Computed values

| Compound | Space group | System | Method | Result |
|---|---|---|---|---|
| tetragonal LiCuGa2Se4 | #121 | uniaxially strained by +1% along [100], zero transverse strain | PET-OMAD-S (machine-learned potential) | E_strained − E_unstrained 0.504 meV per atom; uniaxial normal stress (compression negative) 0.723 GPa |
| Mg3ZnTe4 | P-43m | +4.5% biaxial strain in the (111) plane | r2SCAN+D3(BJ)-ATM | E_strained − E_unstrained 29.05 meV per atom; half-trace of the in-plane stress tensor (compression negative) 3.097 GPa |
| Li4RaSb2 | R-3m | -1% biaxial strain in the (0001) plane | DFT-r2SCAN | E_strained − E_unstrained 1.302 meV per atom; half-trace of the in-plane stress tensor (compression negative) -0.823 GPa |
| orthorhombic VWRhPt | #47 | applied [100]–[001] shear of +4.5% | PET-OMat-S (machine-learned potential) | E_strained − E_unstrained 14.81 meV per atom; shear stress τ 7.283 GPa |
| orthorhombic B5N3PAs | #44 | applied [001]–[100] shear of +1.5% | SG4 | E_strained − E_unstrained 1.416 meV per atom; shear stress τ 3.690 GPa |
| rhombohedral InGa4PAs4 | #160 | +1.5% biaxial strain in (0001), no Poisson relaxation | GFN1-xTB (tight binding) | E_strained − E_unstrained 4.542 meV per atom; half-trace of the in-plane stress tensor (compression negative) 1.952 GPa |
| trigonal GaAl2N3 | #156 | (0001)-plane biaxial strain: +1% | DFT-r2SCAN | E_strained − E_unstrained 3.115 meV per atom; half-trace of the in-plane stress tensor (compression negative) 4.858 GPa |
| monoclinic HgGa2S2Se2 | #5 | applied [100]–[010] shear of +3% | DFT-r2SCAN | E_strained − E_unstrained 2.121 meV per atom; shear stress τ 0.923 GPa |
| monoclinic Ga4NP2As | #8 | (001)-plane biaxial strain: +2.4% | DFT-r2SCAN | E_strained − E_unstrained 11.49 meV per atom; half-trace of the in-plane stress tensor (compression negative) 4.094 GPa |
| r-BN | R3m | +1.5% biaxial strain in the (0001) plane, other dimensions held | r2SCAN+rVV10 | E_strained − E_unstrained 13.17 meV per atom; half-trace of the in-plane stress tensor (compression negative) 15.93 GPa |
| Ta2O5 | Pmmn | -3% biaxial strain in the (001) plane, other dimensions held | DFT-PBEsol | E_strained − E_unstrained 44.58 meV per atom; half-trace of the in-plane stress tensor (compression negative) -17.84 GPa |
| Cd4SSe3 | R3m | +1% biaxial strain in the (0001) plane | PET-OMat-S (machine-learned potential) | E_strained − E_unstrained 1.522 meV per atom; half-trace of the in-plane stress tensor (compression negative) 0.819 GPa |
| Cu2InGaSe2S2 | Fmm2 | -1.5% uniaxial strain along [010] | DFT-PBEsol | E_strained − E_unstrained 1.412 meV per atom; uniaxial normal stress (compression negative) -1.431 GPa |
| Mg2STe | P3m1 | +1.5% biaxial strain in the (0001) plane | rSCAN | E_strained − E_unstrained 2.742 meV per atom; half-trace of the in-plane stress tensor (compression negative) 1.117 GPa |
| cubic CoNi3Si8 | #221 | -1.5% [110] uniaxial strain | MACE-MPA-0 (machine-learned potential) | E_strained − E_unstrained 1.616 meV per atom; uniaxial normal stress (compression negative) -2.572 GPa |
| orthorhombic YMoN3 | #40 | +1.5% biaxial strain in (010), no Poisson relaxation | DFT-r2SCAN | E_strained − E_unstrained 6.827 meV per atom; half-trace of the in-plane stress tensor (compression negative) 4.800 GPa |
| zincblende MgSe | #216 | (001)-plane biaxial strain: +1.2% | DFT (LDA) | E_strained − E_unstrained 0.874 meV per atom; half-trace of the in-plane stress tensor (compression negative) 0.475 GPa |
| trigonal Cd3Zn3S2Se4 | #156 | +0.8% [1-100] uniaxial strain | PET-OMat-S (machine-learned potential) | E_strained − E_unstrained 0.285 meV per atom; uniaxial normal stress (compression negative) 0.439 GPa |
| tetragonal Nb2FePtSn2 | #122 | (100)-plane biaxial strain: +1.5% | PET-OMat-S (machine-learned potential) | E_strained − E_unstrained 6.990 meV per atom; half-trace of the in-plane stress tensor (compression negative) 3.888 GPa |
| rhombohedral ordered Sc0.5Ga0.5N | #166 | +2.4% [11-20] uniaxial strain | SCAN+rVV10 | E_strained − E_unstrained 4.382 meV per atom; uniaxial normal stress (compression negative) 6.142 GPa |
| Al8P4As3Sb | P3m1 | -0.75% uniaxial strain along [11-20] | SevenNet-0 (machine-learned potential) | E_strained − E_unstrained 0.350 meV per atom; uniaxial normal stress (compression negative) -0.651 GPa |
| rhombohedral LiAuH2 | #166 | -3% [11-20] uniaxial strain | vdW-DF2 | E_strained − E_unstrained 1.459 meV per atom; uniaxial normal stress (compression negative) -1.128 GPa |
| trigonal In5GaP5As | #156 | (11-20)-plane biaxial strain: -1% | PET-OMat-S (machine-learned potential) | E_strained − E_unstrained 1.911 meV per atom; half-trace of the in-plane stress tensor (compression negative) -1.197 GPa |
| rhombohedral GePTe3 | #148 | (0001)-plane biaxial strain: +1.5% | PET-OMAD-S+D3(BJ) (machine-learned potential) | E_strained − E_unstrained 2.220 meV per atom; half-trace of the in-plane stress tensor (compression negative) 1.013 GPa |